Computed values

Within BEEF-vdW, Pd₂Cu₇Al₂Sn (space group No. 44) (remark: doubtful: it includes the strain energy of another functional's geometry) is found to have a mixing enthalpy with respect to Imm2 Pd₂Cu₇Sn₃ and Imm2 Pd₂Cu₇Al₃ of 7.109 meV atom⁻¹.